Calculated properties

1. trigonal SnHfS2Se2 in P-3m1, Bi_{Sn} defect, on 1 of 4 sublattice sites: HSE06+D3(BJ) (remark: doubtful: it includes the strain energy of another functional's geometry) substitutional energy 1.61 eV
2. V2Pt3Se5Te5 in Cm, sheet, 2 layers: r2SCAN+rVV10 magnetization M 0.14 μB per atom
3. hexagonal Ti-Co-Al compound TiCoAl in P-62m, (10-10) surface, 8.0 Å slab: DFT-PBEsol magnetization M 0.00 μB per atom
4. orthorhombic indium tin gallium telluride (InSnGaTe3) in Fmm2: DFT (r2SCAN) density of states within about 0.4 eV of the Fermi energy 0.404 states/eV per atom